When Ba substituting for La in La2Pt3Ga4Al in P-4m2 (1 in 8) is calculated with HSE06, the substitution energy E_sub is 1.37 eV. When a (101)-oriented La5Zn4Al surface in No. 123 (10.9 Å film) is calculated with r²SCAN+SOC, the surface formation energy is 1.08 J/m^2. When Mg2Pd3Sb in No. 164 is calculated with LDA (VWN), the density of states N(E) averaged over approximately E_F ± 0.4 eV is 0.374 states/eV per atom. When a (100)-oriented Cd2SeTe surface in No. 31 (8.9 Å film) is calculated with TPSS, the ionization potential is 5.53 eV. When a (110)-oriented post-perovskite NaCoF3 surface (11.4 Å film) is calculated with r²SCAN+rVV10 (remark: doubtful: it includes the strain energy of another functional's geometry), the surface formation energy is 0.84 J/m^2. When a neutral vacancy on the yttrium sublattice (next to 12 Mg and 4 Y) in CaMg8Y3 in No. 156 (36-atom cell) is calculated with HSEsol, the density of states N(E) averaged over approximately E_F ± 0.4 eV is 0.715 states/eV per atom. We ran LDA on a (100)-oriented RuPtNi2 surface in No. 119 (7.3 Å film) and found that its density of states N(E) averaged over approximately E_F ± 0.2 eV is 1.688 states/eV per atom. When the (10-10) surface of NbW2 in P-3m1 (7.8 Å film) is calculated with MS-B86bl, the density of states N(E) averaged over approximately E_F ± 0.2 eV is 0.935 states/eV per atom. We ran PBEsol on Sr2Pt4Si3 in I-4m2 and found that its formation energy per atom is -0.87 eV per atom. We ran HSE06 on the (110) surface of Bi2Ti2O7 in C2/m (16.7 Å film) and found that its ionization potential is 6.89 eV. When a thin (10-10)-oriented layer of Hf3RhCo2Al3 (about 12 Å thick (on the ordered crystal's own axes)) is calculated with WC, the density of states N(E) averaged over approximately E_F ± 0.2 eV is 0.750 states/eV per atom. We ran optPBE-vdW on InSnBr3 in No. 148 and found that its computed min. direct gap is 2.034 eV. We ran SOGGA on Ti2Ni in No. 227 and found that its density of states N(E) averaged over approximately E_F ± 0.4 eV is 1.445 states/eV per atom. We ran PBEsol+DMFT on Sc3Ru2In3 in No. 157 and found that its largest screened d-shell local moment in the paramagnetic phase is 0.099 μB and its largest instantaneous d-shell moment m_inst is 1.467 μB. When molybdenum-site zinc (site 1 of 2) in MoN in No. 194 (25% Zn) is calculated with WC, the density of states N(E) averaged over approximately E_F ± 0.4 eV is 0.268 states/eV per atom. We ran r²SCAN+SOC on Y2Pt2In in No. 127 and found that its volume per atom is 21.9 Å3/atom.